First-principles data

Li2Ti2CoIrSi2 (I-42d) | r2SCAN | heat of formation: -0.75 eV atom⁻¹
LiCu2VS4 (P-42m) | HSE06 | heat of formation: -0.89 eV atom⁻¹
Y2SeI2 (P-3m1) | r2SCAN+rVV10 | bandwidth of hyperbolic dispersion: 1.10 eV | CIELAB chroma: 12 | lightness L*: 58 | red–green coordinate a*: 10 | b* component in CIE L*a*b* color space: -7 | lowest of the three principal plasma energies: 0.24 eV
Pb7Bi4Te11Se2 (P-1) | r2SCAN+rVV10 | volume: 35.1 Å³/atom
BiP2O6 (Ccce) | HSE06 | computed band gap: 3.93 eV
Mg2Cu2SnGe (P-4m2) | r2SCAN+rVV10 | lowest of the three principal plasma energies: 6.50 eV | principal plasma energy ratio ħω_p,mid/ħω_p,max: 1 | solar-weighted absorptance of a planar surface: 31 % | light transmittance τ_v of a layer of thickness 10 nm under daylight illumination: 79 % | −ε_1/ε_2 at 633 nm: 2.06 | reflectance (633 nm): 71 %
Ba8Sr2Mg2Al2OsTa2W3O30 (Immm) | r2SCAN+U | volume: 12.9 Å³/atom
NiBe6 (R-3) | r2SCAN | heat of formation: -0.13 eV atom⁻¹
Cu2ZnO2 (I4/mmm) | r2SCAN | electronic dielectric permittivity ε_el (r2SCAN meta-GGA): 3.90
MgCd2As2 (I41/acd) | r2SCAN+rVV10 | K_0: 55 GPa
Ag2CdTiTe4 (I-42m) | r2SCAN | volume: 32.5 Å³/atom
ordered Mg0.5Hg0.5S (R-3m) | HSEsol | volume: 23.7 Å³/atom
HgInAlTe4 (I-4), temperature: 600, bands: hse06, carriers: holes, doping: 19 | r2SCAN's bands fitted to HSE06's (with spin-orbit coupling) | energy gap E_g of the band structure used, at the HSE06+SOC level: 1.24 eV
Li4CuAgSb2 (P-4m2) | r2SCAN | magnetic moment: 0.00 μB per atom
Ca2AlSbO6 (P21/c), (11-1) surface plane | r2SCAN | surface formation energy: 1.52 J m⁻²
ZnAl10O16 (R3m), temperature: 300, grain: 20 | Boltzmann equation in PET-MAD, on a structure that the potential relaxed and DFT didn't | direction-averaged κ_L for 20 nm grains at 300 K from the phonon BTE with an MLIP: 5.19 W m-1 K-1
ScBr2F (Immm) | HSE06 | computed E_g (direct): 4.25 eV
CdPdO3 (R-3), start: r²SCAN, carriers: electrons | G₀W₀@r2SCAN, with spin-orbit coupling where it matters, at 300 K | n-type DOS effective mass m_d* at the G₀W₀ level: 5.60 m₀
Zn5Be4Fe3Si6O24 (P1) | r2SCAN+U | modulus of elasticity: 131 GPa
Lu2ZnS4 (P3m1), gap: HSE06, wavelength: 589, thickness: 500 | r2SCAN+rVV10 with independent particles and HSE06's gap, where absorption reaches 1 per μm (remark: 1.30 eV above the gap) | absorption onset (α = 1 μm⁻¹): 3.26 eV
HfNb3O6 (R-3), (10-11) surface plane | r2SCAN | ionization potential: 4.40 eV
MgPt2Al4 (R-3m) | PBEsol | modulus of rigidity: 49 GPa | modulus of elasticity: 130 GPa
LiSm2IrO6 (P21/c) | Boltzmann equation in r2SCAN | proportion of κ_L due to wave-like phonon tunnelling at 300 K (Boltzmann equation, r2SCAN): 8.15 % | mode-averaged phonon linewidth normalized by frequency at 300 K with the r2SCAN meta-GGA: 2.7 %
InAsS3 (Pnma), (001) surface plane | r2SCAN+rVV10 | surface formation energy: 0.15 J m⁻²
RbTiTaO5 (Pnma) | HSE06+D3 | computed E_g (direct): 4.96 eV | computed E_g^SOC: 4.85 eV | volumetric mass density: 5.77 g/cc | ΔE vs. competing phases: -10 meV atom⁻¹
BeBPS (Pmn21) | HSE06 | heat of formation: -0.67 eV atom⁻¹
HgSe (mercury selenide) (Pnma) | r2SCAN+rVV10, without spin-orbit coupling, over all directions | conduction-band effective mass: 0.28 m₀ [measured: HgSe (zinc blende, F-43m): electron mass = 0.03 m_e]
Li2TiS3 (C2/m) | r2SCAN | volume: 16.4 Å³/atom
ZnSe (Fm-3m) | r2SCAN | heat of formation: -0.53 eV atom⁻¹ [measured: ZnSe (zincblende, F-43m): formation enthalpy = -163.2 kJ/mol (300 K)]
SrLaAlSiO6 (F-43m), temperature: 300 | r2SCAN | maximum directional lattice thermal conductivity at 300 K from the Boltzmann transport equation with r2SCAN: 13.16 W m-1 K-1 | isotopically pure average lattice thermal conductivity at 300 K (r2SCAN, BTE): 13.26 W m-1 K-1 | fractional four-phonon contribution to the inverse lifetime of heat-carrying phonons at 300 K from Boltzmann transport theory at the r2SCAN level: 5.0 % | phonon mean-free-path at a normalised accumulated thermal conductivity of 0.5 at 300 K (Peierls–Boltzmann equation, r²SCAN): 36.8 nm | BTE-calculated LTC along the a axis at 300 K using r2SCAN: 13.16 W m-1 K-1 | lattice contribution to the thermal conductivity along b at 300 K (Boltzmann transport, r2SCAN meta-GGA): 13.16 W m-1 K-1
Nd4O5Se (P-3m1), (01-12) surface plane | r2SCAN+rVV10 (remark: 4f levels left out) | ionization potential: 4.49 eV
Fe6Co (R-3m) | r2SCAN | K_0: 187 GPa